Within r2SCAN+rVV10 with HSE06 band edges, a film of F-43m CdS(110) on Fm-3m Rb<sub>2</sub>O(111) is found to have a band offset VBM(film) − VBM(substrate) of -1.70 eV and a band offset CBM(film) − CBM(substrate) of -2.34 eV.
a film of R-3c NdAlO<sub>3</sub>(10-14) on P-4m2 Si<sub>3</sub>Ge(112) [diamond structure (110)] was studied in r2SCAN+rVV10 with HSE06 band edges (remark: 4f levels left out), where its band offset VBM(film) − VBM(substrate) equals -4.26 eV and its band offset CBM(film) − CBM(substrate) equals 0.59 eV.
Within r2SCAN+rVV10, Pm-3m LiTl(110) on an I-42d CuInTe<sub>2</sub>(110) substrate (remark: this method failed a lab check: work of separation) is found to have a work of separation W<sub>sep</sub> of 0.88 J m-2.
the interface of In<sub>0.125</sub>Al<sub>0.4375</sub>Ga<sub>0.4375</sub>P<sub>0.875</sub>Sb<sub>0.125</sub> with MgS<sub>0.875</sub>Te<sub>0.125</sub> on a (110) Ge substrate was studied in HSE06 with spin–orbit coupling, where its band offset VBM(first layer) − VBM(second layer) equals 1.465 eV, its calculated band gap E<sub>g</sub> of the first layer equals 1.760 eV and its calculated band gap E<sub>g</sub> of the second layer equals 3.439 eV.